[HSE06+D3(BJ)] WTa₂S₄Te₂ (P3m1, #156): DOS within ~0.2 eV of E_F = 0.514 states/eV per atom
[r2SCAN] Bi₂AgSb (Pmmm, #47): DOS within ~0.2 eV of E_F = 0.441 states/eV per atom
[LDA] Ni₂TiSb (Fm-3m, #225): DOS within ~0.2 eV of E_F = 0.560 states/eV per atom, mean magnitude of the group velocity on the Fermi surface = 3.889 10⁵ m/s
[vdW-DF] TaHf₂Se₆ (R-3, #148): DOS within ~0.2 eV of E_F = 0.435 states/eV per atom